{"compound": "triclinic Cd3 Cs2 K2 O5", "space_group": "P-1", "method": "r²SCAN", "mean Bader effective charge Q_B of Cs [e]": 0.79, "mean Bader effective charge Q_B of K [e]": 0.81, "mean Bader effective charge Q_B of Cd [e]": 1.09, "mean Bader effective charge Q_B of O [e]": -1.29}
{"compound": "monoclinic Au1 Cs1 N12", "space_group": "C2/c", "method": "r²SCAN", "mean Bader effective charge Q_B of Cs [e]": 0.92, "mean Bader effective charge Q_B of Au [e]": 1.00, "mean Bader effective charge Q_B of N [e]": -0.16}
{"compound": "orthorhombic Cs1 O6 Ta1 U1", "space_group": "Imma", "method": "r²SCAN", "mean Bader effective charge Q_B of Cs [e]": 0.92, "mean Bader effective charge Q_B of U [e]": 3.05, "mean Bader effective charge Q_B of Ta [e]": 3.07, "mean Bader effective charge Q_B of O [e]": -1.17}
{"compound": "monoclinic In2 O8 Si2 Sr1", "space_group": "P21/c", "method": "r²SCAN", "mean Bader effective charge Q_B of Sr [e]": 1.71, "mean Bader effective charge Q_B of In [e]": 1.98, "mean Bader effective charge Q_B of Si [e]": 3.31, "mean Bader effective charge Q_B of O [e]": -1.54}